DFT results

| crystal | space group | case | theory | calculated VBM–CBM gap [eV] |
|---|---|---|---|---|
| InGaAsSb | P3m1 | (11-20) surface, 10.7 Å film | optB88-vdW | 0.69 |
| Mg5Au(10-10) surface | R32 | 7.7 Å thin film | r2SCAN meta-GGA | 0.00 |
| MoFe2B4(0 0 1) surface | Immm | 18.8 Å thin film | optB86b-vdW | 0.00 |
| Sb3Ga3P2As4 | Cm | - | HSE06+D3(BJ) | 0.00 |
| ordered MgI1.25Br0.75 | - | free-standing 2D crystal | HSE06@PBE | 4.72 |
| Al2InGa2P3As2 | Cm | (010) surface, 6.0 Å film | DFT (PBE) | 0.52 |
| GaNbS2Se2 | Pm | free-standing 2D crystal, 1-layer slab | r2SCAN meta-GGA | 0.00 |
| HfSn2S5Se | - | sheet | DFT (PBE) | 0.58 |